At the r2SCAN molecular dynamics level, the recoil ejection of HfCl from the surface of rearranged form of bare monoclinic HfO2(001), then modified (added HCl: 0.9 per nm²) (Hf at z_top − 1.97 Å (z_top = highest atom), HfCl kicked as one unit along the outward normal with its shared ligands, bonded to the surface via 5 Hf-O and 1 Cl-Hf, A = 1.06 nm², T = 0 K, 18.75 eV recoil, single trajectory, fragment = kicked atoms + ligands that went with them − any that came off) shows a force pulling the departing fragment back (at 112.3 fs) of 3.87 eV/Å, a force pulling the departing fragment back (at 137.8 fs) of -0.03 eV/Å, a force pulling the departing fragment back (at 166.3 fs) of 2.34 eV/Å, a force pulling the departing fragment back (at 200.8 fs) of 2.46 eV/Å and a force pulling the departing fragment back (at 239.8 fs) of 1.23 eV/Å.
At the r2SCAN molecular dynamics level, the recoil ejection of Si(CH3)2 from the surface of amorphous SiO2 with 4.1 Si-CH3 per nm² (kick along the outward normal to the group Si(CH3)2 as a whole, which has 2 Si-O bonds to the surface and whose Si lies 2.64 Å below the highest atom, 1.45 nm² cell at 0 K, one trajectory after a recoil of 15.83 eV, the departing fragment being the kicked atoms with any ligands that hung on them, less any that have broken away) (remark: a learned potential made the glass) shows a force pulling the departing fragment back (at 72.18 fs) of 0.72 eV/Å, a force pulling the departing fragment back (at 89.35 fs) of 4.14 eV/Å, a force pulling the departing fragment back (at 116.35 fs) of -0.18 eV/Å, a force pulling the departing fragment back (at 150.71 fs) of 1.20 eV/Å, a force pulling the departing fragment back (at 189.79 fs) of -0.21 eV/Å and a force pulling the departing fragment back (at 233.27 fs) of 0.44 eV/Å.